## PtSi (Pnma), MnP-type, b < a < c, uniaxial tension along [100], all other stress components relaxed
r2SCAN results
remark: in r2SCAN the structure is unstable, or nearly so, even before it's strained
smallest platinum–platinum separation at maximum stress between atoms that were neighbours at zero strain: 2.89 Å
max. Pt-Pt interatomic distance at max. stress (zero-strain neighbor list): 3.22 Å
shortest Pt–Si bond length at peak stress among bonds present in the unstrained crystal: 2.38 Å
d_max(Pt–Si) at peak stress over pairs that are neighbors at zero strain: 2.95 Å
smallest silicon–silicon separation at maximum stress between atoms that were neighbours at zero strain: 2.88 Å
max. Si-Si interatomic distance at max. stress (zero-strain neighbor list): 2.88 Å